Computed values

DFT (r2SCAN) predicts that the Hᵢ–Nᵢ complex in monoclinic hafnium(IV) oxide (space group #14) (charge 0, C1 symmetry, local vibrational mode: the 2nd highest of 4, a bend or wag of H across its bond to N) has a deuterium isotopic shift Δν in the harmonic approximation (D substituted for the defect H) of -382.5 cm^-1, a H/D wavenumber ratio in the harmonic approximation on deuteration of the defect of 1.355, an isotopic shift in harmonic frequency on replacing the defect's ¹⁴N with ¹⁵N of -2.4 cm^-1 and a ¹⁶O → ¹⁸O isotope shift of the harmonic frequency for an O atom 1.48 Å from the defect N atom of -2.8 cm^-1.
DFT (r2SCAN) gives the C_Si–C_Si complex in beta-trisilicon tetranitride (space group #176) (charge -4, C1 but nearly Cs symmetry, local vibrational mode: the 3rd highest of 5 found about its light atoms) (remark: the structure may be metastable in r2SCAN; further local modes may be missing; may lie within the host's longitudinal optical band) a ¹²C→¹³C isotope shift of the harmonic frequency with both defect C atoms substituted of -24.3 cm^-1.
DFT (r2SCAN) predicts that the Se_Si–Nᵢ complex in diamond cubic elemental silicon (space group #227) (charge +1, Cs symmetry, local vibrational mode: the 3rd highest of 3, mostly of atoms other than the defect's N) has an isotopic shift in harmonic frequency on replacing the defect's ¹⁴N with ¹⁵N of -1.6 cm^-1 and a ²⁸Si→³⁰Si isotope shift of the harmonic frequency for one Si atom 1.76 Å from the defect's N of -10.1 cm^-1.
DFT (r2SCAN) predicts that N_Ga in wurtzite gallium mononitride (charge 0, C3v symmetry, local vibrational mode: the highest of 4 found about its light atoms) (remark: the structure may be metastable in r2SCAN; further local modes may be missing; may depend on the cell's size and k-points; may lie within the host's longitudinal optical band) has an isotopic shift in harmonic frequency on replacing the defect's ¹⁴N with ¹⁵N of -6.7 cm^-1.
DFT (r2SCAN) predicts that the N_O–N_O complex in sinoite (disilicon dinitride oxide) (charge +2, C1 but nearly Cs symmetry, local vibrational mode: the 2nd highest of 2, in a phonon gap) (remark: its lab check passed, but had no case like this) has a Δω_harm (¹⁴N → ¹⁵N at both defect N sites) of -25.6 cm^-1.
DFT (r2SCAN) predicts that the C_O–N_O complex in low quartz (silicon(IV) oxide) (charge 0, C1 symmetry, local vibrational mode: the highest of 2, in a phonon gap) (remark: its lab check passed, but had no case like this) has an isotopic shift in harmonic frequency on replacing the defect's ¹⁴N with ¹⁵N of -2.8 cm^-1, a harmonic isotope shift ν(¹³C) − ν(¹²C) for substitution of the defect C atom of -2.4 cm^-1 and a harmonic wavenumber shift Δν for ¹⁸O-for-¹⁶O substitution at a neighboring oxygen atom of -12.8 cm^-1.
DFT (r2SCAN) gives Cᵢ in monoclinic gallium sesquioxide (charge +4, Cs symmetry, local vibrational mode: the highest of 4 found about its light atoms, mainly a stretch of O-C) (remark: its lab check passed, but had no case like this; further local modes may be missing) a harmonic isotope shift ν(¹³C) − ν(¹²C) for substitution of the defect C atom of -41.2 cm^-1 and a ¹⁶O → ¹⁸O isotope shift of the harmonic frequency for an O atom 1.29 Å from the defect C atom of -13.6 cm^-1.
DFT (r2SCAN) gives the Hᵢ–Nᵢ complex in 4H-carborundum (space group #186) (4H polytype, charge 0, Cs symmetry, local vibrational mode: the 3rd highest of 8, mainly a stretch of C-N) an isotopic shift in harmonic frequency on replacing the defect's ¹⁴N with ¹⁵N of -21.0 cm^-1 and a Δν_harm (¹²C→¹³C, one C at 1.09 Å from defect H) of -23.8 cm^-1.
DFT (r2SCAN) predicts that N on O's site next to a vacancy of O in alpha-Al2O3 (space group R-3c) (charge +1, C1 symmetry, local vibrational mode: the only one) (remark: its lab check passed, but had no case like this) has an isotopic shift in harmonic frequency on replacing the defect's ¹⁴N with ¹⁵N of -22.0 cm^-1.
DFT (r2SCAN) predicts that the Fᵢ–Hᵢ complex in InGaZnO₄ (indium gallium zinc oxide) (space group #10) (Ga and Zn ordered in rows, charge 0, C1 symmetry, local vibrational mode: the 3rd highest of 6, a bend or wag of H across its bond to O) has a ¹⁶O → ¹⁸O isotope shift of the harmonic frequency for an O atom 2.31 Å from the defect F atom of -0.8 cm^-1.
DFT (r2SCAN) gives Ga on In's site next to interstitial O in bixbyite In2O3 (space group Ia-3) (charge 0, C1 symmetry, local vibrational mode: the only one, mainly a stretch of O-O) (remark: its lab check passed, but had no case like this) a harmonic wavenumber shift Δν on substituting ¹⁸O for ¹⁶O at the defect's oxygen site of -25.9 cm^-1 and a Δω_harm (¹⁶O → ¹⁸O, one O at 1.49 Å from the defect O) of -24.7 cm^-1.
DFT (r2SCAN) predicts that F on O's site next to interstitial H in monoclinic ZrO2 (space group P21/c) (charge 0, at a 3-fold site of O, C1 symmetry, local vibrational mode: the highest of 3) has a deuterium isotopic shift Δν in the harmonic approximation (D substituted for the defect H) of -387.0 cm^-1 and a H/D wavenumber ratio in the harmonic approximation on deuteration of the defect of 1.390.
DFT (r2SCAN) predicts that interstitial N in BN (space group F-43m) (charge -1, D2d symmetry, local vibrational mode: the 2nd highest of 2, degenerate) has an isotopic shift in harmonic frequency on replacing the defect's ¹⁴N with ¹⁵N of -26.3 cm^-1.
DFT (r2SCAN) gives the P_Si–Hᵢ complex in HfSiO₄ (hafnium(IV) silicate) (space group #141) (charge 0, Cs symmetry, local vibrational mode: the 4th highest of 6, mostly of atoms other than the defect's H and P, in a phonon gap) (remark: its lab check passed, but had no case like this) a ¹⁶O → ¹⁸O isotope shift of the harmonic frequency for an O atom 1.63 Å from the defect P atom of -21.3 cm^-1.
DFT (r2SCAN) predicts that the Fᵢ–Oᵢ complex in zinc-blende SiGe (an ordered alloy, charge -1, Cs symmetry, local vibrational mode: the highest of 7 found about its light atoms, mainly a stretch of Si-O) (remark: the defect has a further local mode, which wasn't calculated) has a harmonic wavenumber shift Δν on substituting ¹⁸O for ¹⁶O at the defect's oxygen site of -38.8 cm^-1 and a ²⁸Si→³⁰Si isotope shift of the harmonic frequency for one Si atom 1.63 Å from the defect's O of -8.0 cm^-1.
DFT (r2SCAN) gives Mg on Zn's site in wurtzite ZnO (space group P63mc) (charge 0, C3v symmetry, local vibrational mode: the highest of 2, 2-fold degenerate, in a phonon gap) (remark: its lab check passed, but had no case like this) a harmonic wavenumber shift Δν̃ of the ²⁶Mg-labelled defect relative to the ²⁴Mg defect of -4.8 cm^-1.
DFT (r2SCAN) gives the Cᵢ–Cᵢ complex in diamond (carbon) (charge +1, C2h symmetry, local vibrational mode: the 2nd highest of 5 found about its light atoms, shared by the defect's C and C) (remark: the defect has a further local mode, which wasn't calculated) a ¹²C→¹³C isotope shift of the harmonic frequency with both defect C atoms substituted of -42.5 cm^-1.
DFT (r2SCAN) predicts that the C_As–Hᵢ complex in ZB gallium monoarsenide (charge 0, C3v symmetry, local vibrational mode: the highest of 4, mainly a stretch of C-H) has a deuterium isotopic shift Δν in the harmonic approximation (D substituted for the defect H) of -746.8 cm^-1, a H/D wavenumber ratio in the harmonic approximation on deuteration of the defect of 1.364 and a harmonic isotope shift ν(¹³C) − ν(¹²C) for substitution of the defect C atom of -7.8 cm^-1.